hexagonal YPt2Sn [P63/mmc, No. 194], (10-10) face, 11.7 Å film by r2SCAN meta-GGA -> surface energy γ 1.70 J m⁻²
monoclinic Hf4CN3 [C2/m, No. 12], neutral nitrogen-site vacancy (site 1 of 4), 48-atom cell, from the pure elements by r2SCAN meta-GGA (remark: doubtful) -> defect formation enthalpy ΔHf 3.53 eV
orthorhombic Au3Bi3In2 [Pmmm, No. 47] by HSE06 hybrid DFT -> DOS near EF (about ±0.4 eV) 0.403 states/eV per atom
trigonal ZrTi2N3 [P-3m1, No. 164], nitrogen-site carbon (site 4 of 4), 1 in 24 by MACE-MPA-0 (machine-learned potential) -> substitutional energy 1.45 eV
Ge4Si3C3 [Cm], neutral Si vacancy (next to 4 Ge), 30-atom cell by MS2 -> computed highest occupied to lowest unoccupied eigenvalue gap 0.000 eV
Ga2TeS, neutral Ga vacancy (next to 1 Ga and 3 S) in a sheet, 48-atom cell, from the pure elements by TM (remark: doubtful: it includes the strain energy of another functional's geometry) -> defect formation enthalpy ΔHf 2.51 eV
alpha-alumina, aluminum-site platinum, 1 in 16 by DFT (PBEsol) -> computed widest gap in the density of states around EF 2.427 eV, computed highest occupied to lowest unoccupied eigenvalue gap 0.000 eV [measured: undoped Al2O3 (α (corundum), R-3c): band gap = 9.0 eV (approximate value)]
orthorhombic ScOBr (scandium oxybromide) [Pmmn, No. 59], atomically thin sheet, 1 layer by DFT-LDA -> electron affinity 4.32 eV
Sc3Sb2Te, (010) film, about 12 Å thick ({110} on the underlying cubic axes) by rVV10 -> DOS near EF (about ±0.2 eV) 0.698 states/eV per atom
BaPtZn [P63/mmc], Sr substituting for Ba, 1 in 8 by r²SCAN+SOC (remark: doubtful) -> DOS near EF (about ±0.4 eV) 0.386 states/eV per atom
tetragonal SrRuCoAs2 [I-4m2, No. 119], neutral ruthenium-on-cobalt antisite defect, 25-atom cell by BEEF-vdW -> DOS near EF (about ±0.4 eV) 0.467 states/eV per atom
rhombohedral Sc4Rh2Ga [R-3m, No. 166], (0001) face, 14.5 Å film by HISS -> computed E_gap 0.00 eV
tetragonal CdIn5Al2Sb8 [I-4, No. 82], far pair by MS1 (remark: doubtful: it includes the strain energy of another functional's geometry) -> defect pairing energy (negative when pairing is favourable) 0.102 eV
ZrTi2Sn2Se10 [C2/m], sheet, 2 layers by DFT-LDA (remark: doubtful: the gap is so narrow that the bands may be crossed or inverted) -> computed E_gap 0.07 eV
tetragonal AuTlS2 [P4/mbm, No. 127], (100) face, 14.8 Å film by r²SCAN+SOC -> electron affinity 5.02 eV
monoclinic LiMnF4 [P21/c, No. 14], (010) face, 11.6 Å film by r2SCAN meta-GGA -> net spin moment 0.67 μ_B/atom
ScFe3 [R-3m], neutral Sc vacancy (16-fold site), 36-atom cell, Fe-rich by DFT (PBEsol) -> defect formation enthalpy ΔHf 3.43 eV
cubic LuAlH6 [Fm-3m, No. 225] by HSE06 hybrid DFT -> mass density 3.247 g/cc, average nearest-neighbor distance 1.753 Å, cell length a 7.522 Å, average distance between each H atom and its closest neighbour 1.711 Å
Co3PtNi2 [P3m1], (11-20) surface, 5.1 Å film by DFT (PBEsol) -> electron work function 4.68 eV
Y5RuIn4 [P4/mmm] by r2SCAN meta-GGA -> DOS near EF (about ±0.4 eV) 0.523 states/eV per atom
Cu3SbS4 [Pmn21], Sn substituting for Cu (site 2 of 2), 1 in 12 by r²SCAN+SOC -> DOS near EF (about ±0.4 eV) 0.392 states/eV per atom
hexagonal CsSnSb [P63mc, No. 186], (11-20) face, 6.7 Å film by HSE12s -> ionisation energy 3.12 eV
cubic Cu3S2Cl2 [I213, No. 199] by MACE-MPA-0 (machine-learned potential) -> volume per atom 21.1 Å3/atom
tetragonal Mg4LaGa3 [P4/mmm, No. 123] by HSE06 hybrid DFT -> DOS near EF (about ±0.4 eV) 0.279 states/eV per atom
Sn3GeS4Se4 [P222] by r²SCAN+D3(BJ) -> me* 0.55 m0
cubic Rb2LaOsO6 [Fm-3m, No. 225] by DFT-LDA -> DOS near EF (about ±0.4 eV) 0.441 states/eV per atom
NbRuCoAl [P4mm], neutral Al vacancy (site 2 of 3), 48-atom cell by r²SCAN+rVV10 (remark: not the ground state; doubtful) -> M_tot per cell 14.43 Bohr magnetons
rhombohedral Al8C3N4 [R-3m, No. 166], aluminum-site indium (next to 1 N), 1 in 24 by rev-vdW-DF2 -> DOS near EF (about ±0.4 eV) 0.099 states/eV per atom
orthorhombic Pd2Au3In8 [Cmmm, No. 65], (010) face, 13.0 Å film by DFT-LDA -> surface energy γ 1.20 J m⁻²
enargite-type copper thiophosphate, sulfur-site iodine (site 2 of 3), 1 in 16 by r2SCAN meta-GGA -> cell length a 7.258 Å, b lattice parameter 6.320 Å, c lattice constant 6.197 Å, average of the 4 shortest interatomic distances from the doping site 2.627 Å, relative variation of the volume per atom 3.653 %
monoclinic RuAsTe [P21/c, No. 14], (001) face, 8.8 Å film by HSE06 hybrid DFT -> computed E_gap 0.00 eV
Ti4C2SSe [P-6m2], (11-20) surface, 4.8 Å film by r²SCAN+D3(BJ)-ATM (remark: doubtful) -> DOS near EF (about ±0.2 eV) 0.381 states/eV per atom